Calculated properties

Crystal & Space group & Method & Result \\
\hline
Y3Co2 & Cmmm & r2SCAN & resistivity × MFP, worst axis 55.4 ×10⁻¹⁶ Ω m² \\
BaMg$_6$Al$_3$ & P2$_1$/c & r2SCAN & resistivity × MFP, worst axis 26.4 ×10⁻¹⁶ Ω m² \\
LaPdSi & P2$_1$/c & r2SCAN & resistivity × MFP, worst axis 86.4 ×10⁻¹⁶ Ω m² \\
ScGa & P4/mmm & r2SCAN & resistivity × MFP, worst axis 18.1 ×10⁻¹⁶ Ω m² \\
TaNiAu & Imm2 & r2SCAN & resistivity × MFP, worst axis 22.6 ×10⁻¹⁶ Ω m² \\
BaPtAgIn & R3m & r2SCAN & resistivity × MFP, worst axis 40.1 ×10⁻¹⁶ Ω m² \\
Y$_6$Ru$_2$Ag & Immm & r2SCAN & resistivity × MFP, worst axis 52.7 ×10⁻¹⁶ Ω m² \\
Ni$_3$IrGa$_2$ & P2/m & r2SCAN & resistivity × MFP, worst axis 13.9 ×10⁻¹⁶ Ω m²; current spin polarisation P 6 % \\
BaMgRhSi & P4/nmm & r2SCAN & resistivity × MFP, worst axis 144 ×10⁻¹⁶ Ω m² \\
Mg2Au6Sn & C2/m & r2SCAN & resistivity × MFP, worst axis 14.2 ×10⁻¹⁶ Ω m² \\
Ti$_4$N$_3$S & P6$_3$/mmc & r2SCAN & resistivity × MFP, worst axis 22.3 ×10⁻¹⁶ Ω m² \\
IrPd$_3$Ge$_2$ & Ibam & r2SCAN & resistivity × MFP, worst axis 17.6 ×10⁻¹⁶ Ω m² \\
ordered Zr$_{0.5}$Ti$_{0.5}$Cu$_2$ & P4/mmm & r2SCAN & resistivity × MFP, worst axis 57.6 ×10⁻¹⁶ Ω m²; current spin polarisation P -28 % \\
Sr$_3$Nb$_2$O$_7$ & I4/mmm & r2SCAN & resistivity × MFP, worst axis 421 ×10⁻¹⁶ Ω m² \\
PrRhIn5 & P4/mmm & r2SCAN & resistivity × MFP, worst axis 26.1 ×10⁻¹⁶ Ω m² \\
SrCa$_2$Pd$_2$ & C2/c & r2SCAN & resistivity × MFP, worst axis 39.7 ×10⁻¹⁶ Ω m² \\